Crystal & Case & Functional & Remark & Adsorption energy for molecular (undissociated) adsorption, negative if favourable [eV] \\
\hline
SiOCH model surface of methylated a-SiO₂ (2.8 Si-CH₃/nm², 1.4 OH/nm²) & tetrakis(dimethylamido)hafnium adsorbed on a full inhibitor layer of (dimethylamino)trimethylsilane (bound by SiMe3(NMe2) + H* → SiC3H9* + C2H7N; 0.7 per nm²), 1.45 nm² supercell & optB88-vdW//r2SCAN+rVV10 & not checked against measurements; one patch of a glass that a learned potential made; the slab may have a lower form & -1.16 \\